Calculated properties

## KCuBi2O2S2 in P-4m2, no. 115
rev-vdW-DF2 results
hole mass (harmonic mean over directions): 0.964 m_e

## CaRu2BSi2 in P4/mmm
DFT-HSE06 results
calculated band gap: 0.00 eV

## BaTiS4 in C2/c, no. 15, -1% biaxial strain in the (100) plane
DFT-PBEsol results
volume: 26.4 Å³/atom

## B1 cadmium sulphide, -3% biaxial strain in the (110) plane
r²SCAN+D3(BJ) results
calculated smallest direct gap: 2.278 eV
observed: unstrained CdS (P63mc): band gap 2.4 eV (bulk)

## In2Al4N3As3 in P3m1, no. 156
DFT-HSE06 results
remark: doubtful: it includes the strain energy of another functional's geometry
formation energy: -0.35 eV/atom

## YLuC3N6 in R3, no. 146
MACE-MPA-0 (machine-learned potential) results
elastic constant C44: 24.43 GPa
Poisson's ratio (Hill average): 0.367
longitudinal speed of sound in a polycrystal: 5.846 km/s
transverse speed of sound in a polycrystal: 2.681 km/s
elastic Debye temperature: 358.7 K

## Cd2Ga2O5 in R3m, no. 160
MACE-MPA-0 (machine-learned potential) results
lowest optical phonon at the zone centre (negative if imaginary): 38.40 cm⁻¹

## InGa4AlN6 in Pmm2, no. 25
r²SCAN+D3(BJ) results
electron effective mass: 0.18 m_e

## Cs2KCoF6 in Fm-3m
DFT-r2SCAN results
density: 4.375 g/cm³
mean distance to the nearest neighbour: 2.243 Å
lattice constant a: 8.986 Å
mean distance from the Co site to its 6 nearest neighbours: 1.925 Å
observed: a = 8.998 Å (cubic elpasolite)

## Sr2CdGeN in P2_1/m, no. 11, -1% biaxial strain in the (001) plane
DFT-PBEsol results
calculated band gap: 0.00 eV

## Mg6Si2NF in Fm-3m, -1.6% biaxial strain in the (111) plane
BLYP results
calculated band gap: 0.00 eV

## HfVSb in I4/mmm, no. 139, +1% biaxial strain in the (110) plane, other dimensions held
BEEF-vdW results
calculated band gap: 0.00 eV

## RuRh3Al4 in P4/mmm, no. 123
DFT (LDA) results
formation energy: -1.05 eV/atom

## Ta2W5 in R-3m, no. 166
PET-MAD-S 1.6 (machine-learned potential) results
remark: without LO-TO splitting
highest zone-center phonon: 173 cm-1

## Co2Pt in Cmcm, no. 63, -1.2% uniaxial strain along [100]
DFT-PBEsol results
volume: 12.0 Å³/atom

## TaNbC2 in P-6m2, no. 187
DFT-PBEsol results
elastic constant C33: 615.0 GPa
elastic constant C44: 98.81 GPa
Poisson's ratio (Hill average): 0.298
longitudinal speed of sound in a polycrystal: 6.867 km/s
transverse speed of sound in a polycrystal: 3.686 km/s
elastic Debye temperature: 551.6 K

## hydrogen hexacyanocobaltate(III) (CoC6N6H3) in P-31m, no. 162
MGGAC results
calculated band gap: 5.05 eV

## Hf2Ta3Bi4 in Cm, on the lattice of Hf2Ta3Sb4
DFT-PBEsol results
density of states within about 0.2 eV of the Fermi level: 0.574 states/eV per atom

## Sc2Pt11AuIn2 in I4/mmm
DFT-r2SCAN results
remark: doubtful: it includes the strain energy of another functional's geometry
formation energy: -0.76 eV/atom

## TiCu2Al in P6_3/mmc, no. 194
DFT (LDA) results
density of states within about 0.2 eV of the Fermi level: 0.448 states/eV per atom

## Bi2Sb4O8BrCl in I4/mmm, no. 139, on the lattice of In2Sb4O8BrCl
GW (G₀W₀@HSE06) results
calculated band gap: 2.01 eV

## Sr2Au2PAs in P-6m2, no. 187
GAM results
calculated band gap: 0.00 eV

## SnTiCl6 in Fm-3m
rSCAN results
calculated band gap: 1.67 eV

## AuSe in C2/c
TM results
calculated band gap: 0.00 eV
observed: AuSe (β, C2/m): band gap 0.7 eV (bulk)